{"formula": "MoF6 adsorbed on the hydroxylated anatase TiO2 (001) surface (4.7 terminal OH nm⁻²)", "case": "coverage 0.78 per nm², reacted: split into MoOF5 (with O from the surface, on Ti) and F (on Ti), 1 Mo-F bond opened", "xc": "HSE06-D3//r2SCAN+rVV10", "remark": "not checked against measurements; the real surface's reconstruction is left out; other products may be lower", "reactive adsorption energy from the gas (negative if exothermic) [eV]": -2.33}
{"formula": "HfCl4 adsorbed on zinc-blende ZnS(110), with one H2S for each top Zn, a third of them split into SH and H", "case": "coverage 0.82 per nm², reacted: HfSH2Cl4 (with H2S from the surface, on S and Zn)", "xc": "RPBE-D3//r2SCAN+rVV10", "remark": "not checked against measurements; other products may be lower", "reactive adsorption energy from the gas (negative if exothermic) [eV]": -0.87}
{"formula": "GaEt3 adsorbed on bare Ge(100), with buckled dimers (p(2×2))", "case": "coverage 0.78 per nm², reacted: split into GaC4H10 (on Ge) and C2H5 (on Ge), 1 Ga-C bond opened", "xc": "RPBE-D3//r2SCAN+rVV10", "remark": "the same calculation in r2SCAN+rVV10 missed its lab check; other products may be lower", "reactive adsorption energy from the gas (negative if exothermic) [eV]": -1.85}
{"formula": "SiH4 adsorbed on bare θ-TaN(0001), ending in Ta", "case": "coverage 1.12 per nm², reacted: split into SiH3 (on Ta) and H (on Ta), 1 Si-H bond opened", "xc": "r2SCAN+rVV10", "remark": "this method missed its lab check; the surface is metastable, as it has a lower form; other products may be lower", "reactive adsorption energy from the gas (negative if exothermic) [eV]": -4.36}